Simulation summary

Task: estimate the r2SCAN meta-GGA result for PtPd3Si4 in Pm, #6.
Answer: bulk modulus 169 GPa

Q: What does r2SCAN meta-GGA give for GaRhGe in Ima2, #46?
A: The bulk modulus is 146 GPa.

Task: estimate the r2SCAN meta-GGA result for Ru2NbMg in Fm-3m, #225.
Answer: bulk modulus 203 GPa

Q: What does r2SCAN meta-GGA give for Zn3Pd2Ba in Cmcm, #63?
A: The bulk modulus is 76 GPa.

Task: estimate the r2SCAN meta-GGA result for Al4CuSc5 in P4/mmm, #123.
Answer: bulk modulus 82 GPa

Q: What does r2SCAN meta-GGA give for Zr6CON2 in R3, #146?
A: The bulk modulus is 194 GPa.

Q: What does r2SCAN meta-GGA give for Al3Ag5 in C2/m, #12?
A: The bulk modulus is 106 GPa.

Q: What does r2SCAN+rVV10 give for N2H8PtCl6 in Fm-3m, #225?
A: The bulk modulus is 23 GPa.

Q: What does r2SCAN+U give for CoFeP2O8 in P1, #1?
A: The bulk modulus is 137 GPa.

Q: What does r2SCAN meta-GGA give for TiCuZn2 in P4/mmm?
A: The bulk modulus is 124 GPa.

Q: What does r2SCAN meta-GGA give for MnSc2C2 in C2/m, #12?
A: The bulk modulus is 118 GPa.

Q: What does r2SCAN+rVV10 give for β-C2H2CaO4?
A: The bulk modulus is 37 GPa.

Task: estimate the r2SCAN meta-GGA result for wurtzite ZnO in P63mc.
Answer: bulk modulus 150 GPa
In experiments on it, the bulk modulus is 139.4 GPa (wurtzite).

Task: estimate the r2SCAN meta-GGA result for In4IrRhSr2 in Amm2, #38.
Answer: bulk modulus 58 GPa

Task: estimate the r2SCAN meta-GGA result for YLaO3 in C2, #5.
Answer: bulk modulus 130 GPa

Task: estimate the r2SCAN meta-GGA result for AuV2C in P6_3/mmc, #194.
Answer: bulk modulus 203 GPa

Q: What does r2SCAN+U give for Ni2Ca2O5 in Pbam, #55?
A: The bulk modulus is 123 GPa.

Q: What does r2SCAN+U give for Cr4CuO12 in C2, #5?
A: The bulk modulus is 35 GPa.

Q: What does r2SCAN meta-GGA give for ZnBaF4 in Pnma, #62?
A: The bulk modulus is 59 GPa.

Q: What does r2SCAN meta-GGA give for Mo5Nb4Ti in P4/mmm, #123?
A: The bulk modulus is 214 GPa.

Task: estimate the r2SCAN meta-GGA result for W3Nb2B2 in C2/m, #12.
Answer: bulk modulus 284 GPa

Task: estimate the r2SCAN meta-GGA result for VNi2Pd6 in C2/m.
Answer: bulk modulus 177 GPa

Task: estimate the r2SCAN meta-GGA result for ScCuAuIn in F-43m.
Answer: bulk modulus 114 GPa

Q: What does r2SCAN meta-GGA give for VTi6Sb2 in P-62m, #189?
A: The bulk modulus is 114 GPa.

Task: estimate the r2SCAN meta-GGA result for MgZrPd2 in Fm-3m.
Answer: bulk modulus 133 GPa

Task: estimate the r2SCAN meta-GGA result for Au5MnY3 in R-3, #148.
Answer: bulk modulus 99 GPa

Task: estimate the r2SCAN meta-GGA result for Hf2NiZn3 in Pmm2.
Answer: bulk modulus 127 GPa

Task: estimate the r2SCAN meta-GGA result for Pd8Sb2As in C2/m, #12.
Answer: bulk modulus 147 GPa

Q: What does r2SCAN meta-GGA give for TaRhBa2O6 in P6_3/mmc, #194?
A: The bulk modulus is 156 GPa.

Q: What does r2SCAN meta-GGA give for IrMo5V6 in Immm, #71?
A: The bulk modulus is 250 GPa.

Q: What does r2SCAN meta-GGA give for inverse perovskite BaLiF3?
A: The bulk modulus is 80 GPa.
As measured, it has a bulk modulus of 74.24 GPa (cubic, 293 K, adiabatic, from single-crystal elastic constants, ultrasonic pulse).

Task: estimate the r2SCAN meta-GGA result for Mo3Fe8Ir in P3m1.
Answer: bulk modulus 194 GPa